Calculated properties

formula, space group, method, ρ [g/cm3]
(H3O)PbFe5(HSO4)6(SO4)6, P1, r²SCAN+U+rVV10, 2.95